r²SCAN on r²SCAN+rVV10 geometries gives an N atom (in C9H16HfN2; bonded to 2 C and Hf, and to Hf of the surface; N-C 1.48 Å, N-Hf 2.23 Å, N-surface Hf 2.44 Å) of the adsorbed product of the step O-Hf(C5H5)(NMe2)2* + O → O-Hf(C5H5)(NMe2)(NMeCH2)* + OH (earlier: HfCp(NMe2)3 binds at O-H and loses NMe2 as HNMe2) on hydroxylated (-111) surface of monoclinic HfO2 with 2.3 terminal and 2.3 bridging OH groups per nm² (coverage 0.76 per nm²) (remark: the product may have lower forms) a Bader charge on N in the ground state of -1.29 e, a Bader charge of N with the core hole (hole charge included) of -1.21 e and a Bader electrons gained by the adsorbate upon core-hole creation (overestimates the charge transfer) of 0.21. RPBE-D3//r²SCAN+rVV10 predicts that MgCp2 adsorbed on bare GaN(10-10) (coverage 1.01 per nm², intact) (remark: not checked against measurements; partly dissociated, with a bond stretched by over 18%) has an adsorption energy (negative if bound) of -2.89 eV.